Computed values

compound & symmetry & case & method & result & experiment \\
\hline
TiNbCuZnGa4 & P4/mmm & (113) surface & r²SCAN & work function φ 4.34 eV & - \\
Ca$_2$YAgAsBr$_5$ & R-3m, no. 166 & - & HSE06 & calculated energy band gap 2.31 eV & - \\
Bi$_2$CuO$_6$ & I4/m, no. 87 & - & r²SCAN & bulk modulus 68 GPa & - \\
Sc2Te3 & R-3c & - & r2SCAN+rVV10 & formation energy from the elements -1.41 eV atom⁻¹ & - \\
MnCo$_4$Al$_5$ & P4/mmm, no. 123 & (110) facet & r²SCAN & work function φ 4.87 eV & - \\
YHf$_2$O$_5$Cl & P2$_1$/c, no. 14 & - & r2SCAN+rVV10 & bulk modulus 84 GPa & - \\
Na$_3$TlLa$_4$Se$_8$ & R-3m, no. 166 & - & an optimally tuned hybrid (PBE-based) & tuned fraction of short-range exact exchange 34.4 %; position variance ⟨r²⟩ − ⟨r⟩² of the tuning Wannier function 4.03 Å² & - \\
Ba$_2$ZnSF$_4$ & Amm2, no. 38 & - & r²SCAN & formation energy from the elements -3.26 eV atom⁻¹ & - \\
Zn28PdO30 & P31m & - & r²SCAN & formation energy from the elements -1.53 eV atom⁻¹ & - \\
ScTe$_4$ & P4/mcc, no. 124 & - & r2SCAN+rVV10 & bulk modulus 30 GPa & - \\
CsLa3SnTe3 & P2/m & - & r2SCAN+rVV10 & magnetic moment 0.00 μ_B/atom & - \\
HfFeSb & F-43m & compare: mixture & LDA against the same mixture relaxed again & LDA energy relative to the mixture of competing phases -14 meV/atom & - \\
VBO$_4$ & P3$_1$21, no. 152 & (10-12) facet, on: cation & r2SCAN+U & cation-site H$_2$O adsorption energy -0.74 eV; cation-site NH$_3$ adsorption energy -1.03 eV; E$_{ads}$(H$_2$O) − E$_{ads}$(NH$_3$) on a metal or metalloid ion 0.29 eV & - \\
Ta6CN2 & P-31m & (2-1-12) surface & PBEsol & specific surface energy 3.28 J m-2 & - \\
Rh$_2$Mo$_3$O$_{12}$ & Cmmm, no. 65 & - & r2SCAN+U & calculated energy band gap 0.00 eV & - \\
ZnBe$_3$Se$_4$ & Pm, no. 6 & - & HSE06 & calculated energy band gap 3.58 eV & - \\
La$_2$Mo$_2$O$_9$ & P-1, no. 2 & - & r2SCAN+U & calculated energy band gap 3.03 eV & - \\
Y3MgN3 & P4/mmm & - & r²SCAN & formation energy from the elements -1.60 eV atom⁻¹ & - \\
AgPt2O6 & P42/mnm & (110) surface & r²SCAN & specific surface energy 1.06 J m-2 & - \\
Li3Al3SiTe4Se4 & P2 & - & r2SCAN+rVV10 & formation energy from the elements -0.87 eV atom⁻¹ & - \\
Tb3Pd3Ga8 & Imm2 & (100) surface & r²SCAN & r2SCAN-calculated energy of nondissociative adsorption of H$_2$ -0.22 eV & - \\
VTcSi$_4$ & P6$_4$22, no. 181 & (11-22) facet & r²SCAN & work function φ 4.46 eV & - \\
Na5Ca4V4O17 & I-4 & (110) surface, on: anion & r2SCAN+U & adsorption energy of atomic hydrogen on a surface anion -1.56 eV & - \\
NaTlS$_3$ & P-1, no. 2 & - & G0W0 with spin-orbit coupling & calculated energy band gap 2.41 eV & - \\
InTiTe$_2$ & R-3m, no. 166 & - & r2SCAN+rVV10 & bulk modulus 45 GPa & - \\
Mg$_2$TlSn$_2$As$_5$ & C2, no. 5 & - & r²SCAN & magnetic moment 0.00 μ_B/atom & - \\
Sc2CuAl3 & R-3m & (10-11) surface & r²SCAN & specific surface energy 1.54 J m-2 & - \\
Th$_2$HfSnC$_2$ & P6$_3$/mmc, no. 194 & - & PBEsol & formation energy from the elements -0.55 eV atom⁻¹ & - \\
Ta$_8$CoSiSb$_4$H$_2$ & I422, no. 97 & - & r²SCAN & calculated energy band gap 0.00 eV & - \\
SrSc$_2$O$_4$ & Pnma, no. 62 & - & r²SCAN & calculated energy band gap 4.01 eV & - \\
Sr$_8$Ca$_8$Y$_7$Ru$_8$O$_{45}$(BO$_3$) & P1, no. 1 & - & r²SCAN & shear modulus 66 GPa; modulus of elasticity 170 GPa & - \\
SiC & Cmc2$_1$, no. 36 & - & r²SCAN & calculated energy band gap 2.70 eV & SiC (phase not stated): band gap 3.0 eV (indirect) \\